First-principles data

Q: What does r²SCAN+rVV10 give for trigonal CsPbInBr₆ in P312, no. 149?
A: The mean electron mass is 1.10 m_e.

Q: What does r2SCAN give for cubic MgSnF₆ in Fm-3m, no. 225?
A: The mean electron mass is 0.64 m_e.